Within r2SCAN+rVV10, ZrGeSb (space group No. 129) is found to have a bulk modulus of 108 GPa, a shear modulus of 81 GPa and a Young's modulus of 195 GPa.
brannerite-type MgV2O6 (space group No. 12) was studied in r2SCAN, where its bulk modulus equals 59 GPa, its shear modulus equals 39 GPa and its Young's modulus equals 96 GPa.
Within r2SCAN+rVV10, LiY2Ru (space group No. 225) is found to have a bulk modulus of 75 GPa, a shear modulus of 29 GPa and a Young's modulus of 76 GPa.
K2BaO2 (space group No. 164) was studied in r2SCAN+rVV10, where its bulk modulus equals 44 GPa, its shear modulus equals 21 GPa and its Young's modulus equals 54 GPa.
BaTh2Si6 (space group No. 191) was studied in r2SCAN+rVV10, where its bulk modulus equals 86 GPa, its shear modulus equals 22 GPa and its Young's modulus equals 61 GPa.
SrAgBi (space group P4/nmm) was studied in r2SCAN+rVV10, where its bulk modulus equals 44 GPa, its shear modulus equals 22 GPa and its Young's modulus equals 57 GPa.
Within r2SCAN+rVV10, LaIn3 (space group No. 221) is found to have a bulk modulus of 58 GPa, a shear modulus of 32 GPa and a Young's modulus of 80 GPa.
Ca2HfZrSb2 (space group No. 115) was studied in r2SCAN+rVV10, where its bulk modulus equals 68 GPa, its shear modulus equals 40 GPa and its Young's modulus equals 101 GPa.